crystal & system & theory & transition-state interatomic distance of the S–Ga bond made in the reaction [Å] & transition-state interatomic distance of the H–As bond made in the reaction [Å] & transition-state interatomic distance of the S–H bond broken in the reaction [Å] & lower bound on the imaginary frequency of the transition state [cm⁻¹] \\
\hline
adsorbate-free GaAs(110) & reaction H2S(g) → SH* + H* (dissociative adsorption; SH goes to the Ga atom and H to the As atom) at two top atoms that face each other across a trough (bare Ga and bare As), 1.35 nm² cell & r²SCAN+rVV10 & 2.36 & 1.70 & 1.86 & 376 \\